Simulation summary

PET-OMat-S (machine-learned potential) gives CaLa2RhO6 (R-3) (-1.5% biaxial strain in the (0001) plane) an elastic strain energy of 4.707 meV/atom and a mean biaxial stress (tension positive) of -3.619 GPa.
rVV10 predicts that C8H5ClN4 (P-1) (at 3 GPa) has a lowest zone-center optical phonon frequency (negative if imaginary) of 38.78 cm⁻¹.